r2SCAN+rVV10//rev-vdW-DF2 gives H adatom on Mo(110) already carrying 24.0 B atoms/nm² (1.75 nm² cell) (remark: the same calculation in rev-vdW-DF2 missed its lab check on clean surfaces; the search may have missed a lower arrangement of the layer; the clean surface's cell may differ in width) a weakening of adsorption relative to the clean surface (positive if weaker) of 0.07 eV.
RPBE//rev-vdW-DF2 predicts that HCOOH on Ru(0001) precovered with 1.3 ethylbenzene molecules per nm² (1.59 nm² cell, PhEt: ethylbenzene) (remark: the same calculation in rev-vdW-DF2 missed its lab check on clean surfaces; the clean surface's cell may differ in width) has a weakening of adsorption relative to the clean surface (positive if weaker) of 0.15 eV.
r2SCAN+rVV10//rev-vdW-DF2 predicts that RhCp(CO)2 adsorbed on Rh(111) precovered with 5.7 NH per nm² (1.57 nm² cell) (remark: the same calculation in rev-vdW-DF2 missed its lab check on clean surfaces; it may split as it lands; the slab's lower magnetic state isn't used) has a weakening of adsorption relative to the clean surface (positive if weaker) of 0.71 eV.
rev-vdW-DF2 predicts that IrF₆* on Zn-precovered Ir(111), 15.5 Zn nm⁻² (1.03 nm² cell) (remark: this method missed its lab check on clean surfaces; it binds differently on the clean surface) has a weakening of adsorption relative to the clean surface (positive if weaker) of -1.27 eV.